{"compound": "m-HfO2", "system": "Cu(i)-Al(Hf) complex, charge -1, spin 1/2, about C1 symmetry, nucleus: Hf with 7 O at 2.07 to 2.26 Å and 1 Cu at 2.71 Å, 2.71 Å from the atom with the most spin", "method": "HSE06", "remark": "this charge is never the stable one", "spin density integrated over the atom's Voronoi cell [electrons]": 0.119, "Ns↑ − Ns↓ in the atom's PAW sphere [electrons]": 0.001, "p-orbital spin population in the atom's PAW sphere [electrons]": 0.002, "Nd↑ − Nd↓ in the atom's PAW sphere [electrons]": 0.099}